- amorphous gallium-zinc oxide (5:1 Ga:Zn), O atom (bonded to 2 Ga and 1 Zn; 3.17 Å from the defect) at interstitial H (charge -1; as a hydroxyl; nearest metals Zn at 2.2 Å, Ga at 2.6 Å, Ga at 2.7 Å, Ga at 2.8 Å and Ga at 2.9 Å): LAK on r2SCAN geometries (remark: such values missed their lab check; a learned potential made the glass; metals trap two of the electrons; includes a lasting rearrangement of the glass) ¹⁷O C_Q 5.64 MHz
- amorphous Ga2O3, O atom (bonded to 3 Ga; 3.24 Å from the defect) at an O vacancy holding two H (charge +2; as one H on metal and a hydroxyl; the missing O was bonded to 3 Ga; nearest metals Ga at 1.7 Å, Ga at 2.1 Å, Ga at 2.9 Å, Ga at 3.3 Å and Ga at 3.4 Å): LAK on r2SCAN geometries (remark: such values missed their lab check; a learned potential made the glass) ¹⁷O C_Q 5.27 MHz
- amorphous phase of In-Ga-Zn-O with 3:1:1 cation stoichiometry, O atom (bonded to 1 In and 2 Ga; to 2 In and 2 Ga without the defect; 3.05 Å from the defect) at an O vacancy holding one H (charge +1; as H on metal; the missing O was bonded to 2 In and 1 Ga; nearest metals Ga at 1.8 Å, In at 2.1 Å, In at 2.6 Å, In at 3.2 Å and In at 3.7 Å): r²SCAN (remark: such values missed their lab check; a learned potential made the glass) ¹⁷O C_Q 4.98 MHz, electric field gradient asymmetry parameter 0.37
- amorphous phase of In-Ga-Zn-O with 2:3:1 cation stoichiometry, O atom (bonded to 3 In; 3.29 Å from the defect) at an O vacancy holding two H (charge 0; as two H on metals; the missing O was bonded to 2 In and 1 Ga; nearest metals Ga at 1.8 Å, In at 2.1 Å, In at 2.5 Å, Ga at 3.0 Å and Zn at 3.0 Å): HSE06 on r2SCAN geometries (remark: such values missed their lab check; a learned potential made the glass) ¹⁷O C_Q 6.13 MHz
- amorphous In-Ga-Zn oxide (In:Ga:Zn = 1:1:2), O atom (bonded to 1 In, 1 Ga and 2 Zn; 2.88 Å from the defect) at an O vacancy holding two H (charge +2; as one H on metal and a hydroxyl; the missing O was bonded to 1 In, 1 Ga and 2 Zn; nearest metals Zn at 2.0 Å, Zn at 2.0 Å, In at 2.2 Å, Ga at 2.4 Å and Zn at 3.4 Å): HSE06 on r2SCAN geometries (remark: such values missed their lab check; a learned potential made the glass) ¹⁷O C_Q -2.77 MHz
- amorphous gallium-zinc oxide (1:5 Ga:Zn), O atom (bonded to 1 Ga and 2 Zn; 3.84 Å from the defect) at interstitial H (charge -1; as H on metal; nearest metals Zn at 1.7 Å, Zn at 1.8 Å, Zn at 2.8 Å, Zn at 3.3 Å and Zn at 3.4 Å): HSE06 on r2SCAN geometries (remark: such values missed their lab check; a learned potential made the glass; usually not the lowest form at this charge) ¹⁷O C_Q 5.29 MHz
- amorphous indium-gallium oxide (1:5 In:Ga), O atom (bonded to 1 In and 2 Ga; 3.44 Å from the defect) at interstitial H (charge -1; as H on metal; nearest metals Ga at 1.6 Å, Ga at 1.7 Å, Ga at 2.7 Å, Ga at 3.1 Å and Ga at 3.1 Å): HSE06 on r2SCAN geometries (remark: such values missed their lab check; a learned potential made the glass; usually not the lowest form at this charge) ¹⁷O C_Q 6.27 MHz
- amorphous indium-zinc oxide (1:3 In:Zn), O atom (bonded to 1 In and 3 Zn at 2.01 to 2.10 Å), quenched sample no. 6, free of defects: LAK on r2SCAN geometries (remark: such values missed their lab check; a learned potential made the glass; the sign means little, as η is near 1) ¹⁷O C_Q -2.03 MHz